DFT results

formula & space group & method & result \\
\hline
EuCoOS & P6₃mc & DFT (r2SCAN) & quadrupole coupling size (O) 2.04 MHz; highest NQR line (O) 0.612 MHz; field gradient Vzz (S) -2.12 ×10²¹ V/m²; field gradient's asymmetry (S) 0.00; quadrupole coupling size (S) 3.56 MHz; highest NQR line (S) 1.78 MHz \\
KAl3(SO4)2(OH)6 & R-3m & DFT (r2SCAN) & quadrupole coupling size (Al) 9.42 MHz; highest NQR line (Al) 2.82 MHz; field gradient Vzz (H) 3.90 ×10²¹ V/m²; field gradient's asymmetry (H) 0.08; quadrupole coupling size (H) 0.270 MHz; highest NQR line (H) 0.208 MHz \\
RbKSeS & P3m1 & r2SCAN+rVV10 & quadrupole coupling size (K) 1.13 MHz; highest NQR line (K) 0.567 MHz; field gradient Vzz (Se) 64.7 ×10²¹ V/m²; field gradient's asymmetry (Se) 0.00; field gradient Vzz (S) 27.5 ×10²¹ V/m²; field gradient's asymmetry (S) 0.00 \\
Hf₂ZrNiCu₂Ga₃ & Amm2 & DFT (r2SCAN) & quadrupole coupling size (Zr) 35.0 MHz; highest NQR line (Zr) 10.1 MHz; field gradient Vzz (Ni) -2.59 ×10²¹ V/m²; field gradient's asymmetry (Ni) 0.03; quadrupole coupling size (Ni) 10.1 MHz; highest NQR line (Ni) 5.06 MHz \\
BiCr₂TaO₈ & Cmmm & r2SCAN+U & quadrupole coupling size (Cr) 7.25 MHz; highest NQR line (Cr) 3.69 MHz; field gradient Vzz (Ta) 13.9 ×10²¹ V/m²; field gradient's asymmetry (Ta) 0.79; quadrupole coupling size (Ta) 1062 MHz; highest NQR line (Ta) 212 MHz \\
Ca₂NiCuGa & Imm2 & DFT (r2SCAN) & quadrupole coupling size (Ni) 8.34 MHz; highest NQR line (Ni) 4.69 MHz; field gradient Vzz (Cu) 6.03 ×10²¹ V/m²; field gradient's asymmetry (Cu) 0.87; quadrupole coupling size (Cu) 32.1 MHz; highest NQR line (Cu) 18.0 MHz \\
La₂ScZn₃Ga₄ & P-4m2 & DFT (r2SCAN) & quadrupole coupling size (Sc) 9.56 MHz; highest NQR line (Sc) 2.05 MHz \\
CaReBr₆ & R-3 & r2SCAN+rVV10 & quadrupole coupling size (Re) 27.7 MHz; highest NQR line (Re) 8.24 MHz; field gradient Vzz (Br) 34.1 ×10²¹ V/m²; field gradient's asymmetry (Br) 0.22; quadrupole coupling size (Br) 254 MHz; highest NQR line (Br) 128 MHz \\